Simulation summary

ωB97X-D3(BJ) predicts that gaseous PtOBr (name: bromooxoplatinum) (remark: a ground state's spin is unsure) has a distance between Pt and O of 1.718 angstrom, a distance between Pt and Br of 2.299 angstrom and a Br–Pt–O valence angle of 143 °. ωB97X-D3(BJ) gives gaseous Pt(OH)2 (name: dihydroxoplatinum) (remark: a ground state's spin is unsure) a centre-to-ligand Pt–O distance of 1.867 angstrom and an angle between two Pt–O bonds of 180 °. ωB97X-D3(BJ) gives the gas-phase ligand exchange Pt(acac)2 + SiH2Cl2 → Pt(acac)Cl + SiH2ClOC(CH3)(CHC(CH3)(O)) (acac: acetylacetonate) a first reactant's reacting Pt–O bond length of 1.99 angstrom, a MBO(Pt–O) for the reacting bond in the first reactant of 1.21, a Hirshfeld atomic charge on platinum in reactant 1 of 0.34 e, a separation between the Si and Cl atoms of the second reactant's reacting bond of 2.04 angstrom, a MBO(Si–Cl) for the reacting bond in the second reactant of 1.18 and a Hirshfeld partial charge on the Si atom of the second reactant of 0.35 e. PBE0-D3(BJ) predicts that gaseous Pt(dmamp)2 (dmamp: 1-dimethylamino-2-methyl-2-propoxo) has a Pt-L bond length (L bound through O) of 2.000 angstrom, a Pt-L bond length (L bound through N) of 2.045 angstrom, an IAO partial charge of the central Pt atom of 0.68 e and an atoms-in-molecules (AIM) charge of the central Pt atom of 0.78 e. ωB97X-D3(BJ) gives the gas-phase protolysis Pt(MeCp)(CH3)3 + HCOOH → Pt(HCOO)(MeCp)(CH3)2 + CH4 a length of the new platinum–oxygen bond in the first reaction product of 2.04 angstrom, a Mayer bond order of the first product's new platinum–oxygen bond of 0.64, a Hirshfeld charge of Pt in the first product of 0.55 e, a r(H–C) for the bond formed in the second product of 1.10 angstrom and a Mayer bond index for the H-C bond formed in the second product of 1.00. ωB97X-D3(BJ) predicts that gaseous Pt(O2CH) (name: (formato)platinum) has a centre-to-ligand Pt–O distance of 2.168 angstrom and an angle between two Pt–O bonds of 61 °. PBE0-D3(BJ) predicts that gaseous Pt(thd)2 (thd: 2,2,6,6-tetramethyl-3,5-heptanedionato) has a Pt-L bond length (L bound through O) of 1.971 angstrom, an IAO partial charge of the central Pt atom of 0.84 e and an atoms-in-molecules (AIM) charge of the central Pt atom of 1.01 e. ωB97X-D3(BJ) gives the gas-phase silylation Pt(acac)2 + Si2H6 → Pt(SiH3)(acac) + SiH3OC(CH3)(CHC(CH3)(O)) (acac: acetylacetonate) a first reactant's reacting Pt–O bond length of 1.99 angstrom, a MBO(Pt–O) for the reacting bond in the first reactant of 1.21, a Hirshfeld atomic charge on platinum in reactant 1 of 0.34 e, a d(Si–Si) of the reacting bond in the second reactant of 2.33 angstrom, a second-reactant Si–Si Mayer bond order for the bond that reacts of 0.95 and a Hirshfeld partial charge on Si at the reaction site of the second reactant of 0.2 e. ωB97X-D3(BJ) predicts that the reactant complex of the gas-phase ligand exchange Pt(acac)2 + Al(CH3)3 → Pt(acac)(CH3) + Al(acac)(CH3)2 (singlet; acac: acetylacetonate) has a length of the Pt–O bond that is cleaved in the reaction of 2.00 angstrom, a bond order (Mayer) of the Pt–O bond broken on going from reactants to products of 1.02, a length of the Al–C bond that is cleaved in the reaction of 1.98 angstrom, a bond order (Mayer) of the Al–C bond broken on going from reactants to products of 1.03, a r_Pt–C (bond formed during the reaction) of 3.33 angstrom and a Pt–C Mayer BO (bond made in the reaction) of 0.04. ωB97X-D3(BJ) gives the reactant complex of the gas-phase ligand exchange Pt(acac)2 + BH3 → PtH(acac) + BH2OC(CH3)(CHC(CH3)(O)) (singlet; acac: acetylacetonate) a length of the Pt–O bond that is cleaved in the reaction of 2.01 angstrom, a bond order (Mayer) of the Pt–O bond broken on going from reactants to products of 1.10, a length of the B–H bond that is cleaved in the reaction of 1.21 angstrom, a bond order (Mayer) of the B–H bond broken on going from reactants to products of 0.97, a r_Pt–H (bond formed during the reaction) of 3.09 angstrom and a Pt–H Mayer BO (bond made in the reaction) of 0.00. ωB97X-D3(BJ) gives gaseous PtO⁺ (quartet, cation of: platinum monoxide) a distance between Pt and O of 1.730 angstrom. ωB97X-D3(BJ) predicts that the transition state of the gas-phase ligand exchange Pt(acac)2 + Si2H6 → PtH(acac) + CH3C(O)CHC(CH3)OSiH2SiH3 (singlet path, step 2 of 2; acac: acetylacetonate) has a length of the Pt–O bond that is cleaved in the reaction of 1.99 angstrom, a bond order (Mayer) of the Pt–O bond broken on going from reactants to products of 0.58, a length of the Si–H bond that is cleaved in the reaction of 2.51 angstrom, a bond order (Mayer) of the Si–H bond broken on going from reactants to products of 0.09, a r_Pt–H (bond formed during the reaction) of 1.53 angstrom and a Pt–H Mayer BO (bond made in the reaction) of 0.85.